OH-terminated amorphous SiO2 (4.1 OH nm⁻²), tricarbonyl(trimethylenemethane)ruthenium adsorbed on a full inhibitor layer of pivalic acid (bound by tBuCOOH + OH* → C5H9O2* + H2O; 2.8 per nm²), less one molecule per cell,, simulation cell cross-section 1.45 nm² | ωB97M-V//r2SCAN+rVV10 (remark: not checked against measurements; one patch of a glass that a learned potential made; the slab has a lower form) | adsorption energy for molecular (undissociated) adsorption, negative if favourable -0.76 eV